First-principles data

## Ru (11-21) grain boundary with substitutional S at both the loose and tight sites
PET-MAD (a learned potential) results
mean segregation energy ΔE_seg per point defect: -0.902 eV
grain boundary energy (GBE): -0.696 J/m²
excess volume: 1.20 Å

## the insertion of P(NH2) into H3Si-GeH3
OrbMol (a learned potential, on PBE0 structures) results
insertion barrier ΔE‡: 13.39 kJ/mol
ΔEr: -208.19 kJ/mol
singlet–triplet gap of the inserting species: 3.10 kJ/mol

## sample 4 of the a-Ti0.33(Si,Ge)0.67/Si0.5Ge0.5 contact stack with B in place of Si in the amorphous layer (site 7, coordination shell of 4 Ti, 2 Ge and 2 Si)
r2SCAN meta-GGA results
change in volume relative to the undoped structure: -5.34 Å³
energy left over after taking out the dopant atom: 0.0018 eV
absolute residual volume change after dopant removal: 0.23 Å³

## insertion of In(CH3) into the H3Si–I bond
OrbMol (a learned potential, on PBE0 structures) results
binding energy of the pre-reaction complex: 16.52 kJ/mol
insertion barrier ΔE‡: 42.07 kJ/mol
ΔEr: -103.39 kJ/mol

## Σ13(510) GB of Mo (structure II)
r2SCAN (our DFT code, on a learned potential's structure) results
specific grain boundary resistance: 0.7263 fΩ m²

## In_Si in layer 1 of the a-Ti0.50(Si,Ge)0.50/Si0.5Ge0.5 contact (wide sample 9, site 2, coordination: 1 Ti, 1 Ge, 3 Si)
r2SCAN (VASP, relaxed) results
energy change on segregation from the bulk: -0.939 eV
n-SBH change: 0.0309 eV
change in volume relative to the undoped structure: 6.05 Å³

## oxygen on Zr(0001), after 3 L of O2 at 600 K
kinetic Monte Carlo on r2SCAN (our DFT code) results
atomic oxygen coverage Θ: 0.094 ML

## reaction in which B(OH) inserts into the bond between H3Si and SiH2OH
r2SCAN (PySCF) results
ΔEr: -203.99 kJ/mol
singlet–triplet gap of the inserting species: 242.26 kJ/mol

## Σ9(114) interface in a bicrystal of iridium
LDA (CP2K, unrelaxed, minimal basis) results
specific grain boundary resistance: 0.4056 fΩ m²

## Si(001)/SiO2 interface (model A) with Si hopping via O-Si⁴⁺-O around site 31 (θ(Si-O-Si) = 161°, 148°)
HSE06 (CP2K, on relaxed structures, mesh: 4) results
defect formation energy E_form, taking the atom in crystalline silicon as the reference: 4.59 eV
total-energy change for the migration step: -0.954 eV

## (10-13) grain-boundary interface in ruthenium
PET-MAD (a learned potential) results
grain boundary energy (GBE): 0.623 J/m²
excess volume: 0.125 Å

## O/Re/Ru/Re(0001) at +2% strain
HSE06 (our DFT code) results
adsorption energy of atomic oxygen at 1/4 monolayer coverage: -3.96 eV
differential O adsorption energy from 1/4 to 1/2 ML: -3.70 eV
O adsorption energy (θ = 1/2 → 1 ML): -3.26 eV
work-function change Δφ at 1/4 monolayer: 0.14 eV

## Sb for Si in the film (site 4, with 7 Ti and 3 Si as neighbours) at a contact of amorphous Ti0.50Si0.50 on Si, sample 3
a tunnelling model on r2SCAN (VASP, unrelaxed) results
log10(contact resistivity in ohm-cm²): -9.40

## O/Pt(1 ML)/Ir(111) (100 L O2 dosed at 300 K)
kinetic Monte Carlo on the mean of r2SCAN and BEEF-vdW results
atomic oxygen coverage Θ: 0.00 ML

## antimony incorporated interstitially in an amorphous Ti0.50(Si,Ge)0.50 film contacting Si0.5Ge0.5 (site 1 of sample 21, with 3 titanium, 4 germanium and 4 silicon neighbors)
r2SCAN (VASP, relaxed) results
energy change on segregation from the bulk: -0.557 eV
n-SBH change: 0.0499 eV
change in volume relative to the undoped structure: 12.4 Å³

## B migration along Si²⁺-O-Si⁴⁺ at the Si(001)/SiO2 interface under +2.0% strain (model B, across site 21, Si-O-Si angle 150°)
PET-MAD (a learned potential) results
total-energy change for the migration step: 0.562 eV
activation energy for migration: 1.05 eV

## O-Y-O migration pathway of Ga at the Si(110)–SiO2 boundary with Y in place of Si⁴⁺ and +4.0% applied strain (structural model C, 123° and 140° Si-O-Si angles around site 2)
HSE06 hybrid DFT results
total-energy change for the migration step: 0.243 eV
activation energy for migration: 0.304 eV

## In substituting for Si in plane 2 (site 3, 4 Si neighbors) at the a-Ti0.33Si0.67/Si interface, sample 4
PET-MAD (a learned potential, unrelaxed) results
energy change on segregation from the bulk: -0.241 eV

## a Σ27(115) grain boundary in Cu with C in hole 1 and C for its roomy atom, in a 2-fold cell
PET-MAD (a learned potential) results
mean segregation energy ΔE_seg per point defect: -0.768 eV
grain boundary energy (GBE): 0.0364 J/m²
excess volume: 0.798 Å

## a Σ11(332) grain boundary in Cu with S for its roomy atom
r2SCAN meta-GGA results
mean segregation energy ΔE_seg per point defect: -0.471 eV
grain boundary energy (GBE): 0.537 J/m²
excess volume: 0.760 Å
specific grain boundary resistance: 0.4919 fΩ m²

## substitutional Se on Si site 1 (2 Ti and 4 Si neighbors) in layer 1 of the a-Ti0.50Si0.50/Si interface (sample 16)
PET-MAD (a learned potential, unrelaxed) results
energy change on segregation from the bulk: -1.13 eV

## a Σ3(112) grain boundary in W with P for its roomy atom
r2SCAN meta-GGA results
mean segregation energy ΔE_seg per point defect: -1.04 eV
grain boundary energy (GBE): -0.519 J/m²
excess volume: 1.02 Å
specific grain boundary resistance: 1.651 fΩ m²

## O/Pt(111)
BEEF-vdW (VASP) results
adsorption energy of atomic oxygen at 1/4 monolayer coverage: -1.00 eV
differential O adsorption energy from 1/4 to 1/2 ML: -0.476 eV
O adsorption energy (θ = 1/2 → 1 ML): 0.538 eV
work-function change Δφ at 1/4 monolayer: 0.22 eV
O–surface stretching frequency at 1/4 ML: 432 cm^-1

## As hopping along Si²⁺-O-Si⁴⁺ at a Si(001)/SiO2 interface, model A (across 21: Si-O-Si 148°)
HSE06 hybrid DFT results
defect formation energy E_form, taking the atom in crystalline silicon as the reference: 3.00 eV
total-energy change for the migration step: 0.469 eV
activation energy for migration: 1.06 eV

## C hopping along O-Si⁴⁺-O at a Si(001)/SiO2 interface, model A (around 31: Si-O-Si 161° and 148°) at +4.5% strain
PET-MAD (a learned potential) results
total-energy change for the migration step: -0.760 eV
activation energy for migration: 1.43 eV

## gallium diffusion along the Si²⁺-O-Si³⁺ bridge (site 19, bond angle 148°) in model B of the SiO2/Si(001) interface at a strain of -1.2%
HSE06 (VASP, on relaxed structures) results
defect formation energy E_form, taking the atom in crystalline silicon as the reference: 2.68 eV
total-energy change for the migration step: 2.28 eV

## atomic oxygen on the Re monolayer supported on Ni/Pd(111) at a strain of -3%
r2SCAN (our DFT code, k points: 12) results
remark: may be unconverged
work-function change Δφ at 1/4 monolayer: -0.11 eV

## Sb impurity occupying Si site 1 in the amorphous Ni0.50Si0.50 contact film on Si (sample 3, neighbouring atoms: 1 Ni and 3 Si)
r2SCAN (VASP, relaxed) results
energy change on segregation from the bulk: -0.774 eV
n-SBH change: -0.176 eV
change in volume relative to the undoped structure: 8.25 Å³

## Σ3 twist (110) grain boundary in Cu, second form, with its tight atom taken out
PET-MAD (a learned potential) results
mean segregation energy ΔE_seg per point defect: -0.566 eV
grain boundary energy (GBE): 1.16 J/m²
excess volume: 0.309 Å

## reaction between H3Si-OCF3 and two molecules of HF
OrbMol (a learned potential, on PBE0 structures) results
activation energy barrier: 0.440 eV
reaction energy ΔE: -0.370 eV

## (10-11) grain boundary in ruthenium with interstitial boron at both site 1 and site 3
LDA (Quantum ESPRESSO, on a learned potential's structure) results
mean segregation energy ΔE_seg per point defect: -1.36 eV

## S–O co-doped Σ13(510) boundary of molybdenum (S in interstice 1, O in interstice 2)
PET-MAD (a learned potential) results
mean segregation energy ΔE_seg per point defect: -2.61 eV
grain boundary energy (GBE): -1.62 J/m²
excess volume: 0.688 Å